Calculations on monoclinic SiTeS (Cc) with DD-RSH-CAM with spin-orbit coupling yield a calculated DD-RSH-CAM minimum direct gap minus fundamental gap of 0.34 eV. Calculations on triclinic Hf5W3O19 (P-1) with DFT-HSE06 yield a calculated minimum direct band gap of 3.64 eV. Calculations on the (110) face of tetragonal Cs2MgGeTe2Se2 (P-421m) with r²SCAN+rVV10 yield a semilocal ionisation potential IP = E_vac − E_V of 3.21 eV and a semilocal electron affinity χ = E_vac − E_C of 1.64 eV. Calculations on NaLi3F4 (Pm-3m) with DFT-r2SCAN yield a volumetric mass density of 2.68 g/cm^3, a formation energy ΔE_cp relative to the most competing phases of 74 meV per atom and an E_coh per atom of 4.21 eV/atom. Calculations on monoclinic In2Se5 (C2/m) with r²SCAN+rVV10 yield a B_0 of 23 GPa. Calculations on the (10-1) face of monoclinic AuAl15Ti8O40 (Pm) with DFT-r2SCAN yield a surface energy of 0.9 J/m^2. Calculations on Li3Mg2FeO6 (C2/m) (element: O) with r²SCAN+U yield a surface V_O formation energy of 1.12 eV. With DFT-r2SCAN, we obtain for the (0001) face of trigonal Ti6O (P-31c) a work function φ of 4.3 eV. With r²SCAN+rVV10, we obtain for Cd2SiTe4 (I-4) a B_0 of 33 GPa. Experimentally, Mn3Ge (phase not stated) has a band gap of 0 eV (a metal, no gap). Calculations on Mn3Ge (P42/n) with DFT-r2SCAN yield a calculated electronic band gap of 0.0 eV. Calculations on monoclinic NdTaO4 (C2/c) with DFT-r2SCAN yield an E_form of -3.5 eV/atom. With DFT-r2SCAN, we obtain for the (120) face of tetragonal Ti4Os5Ge (P4/m) a work function φ of 4.4 eV.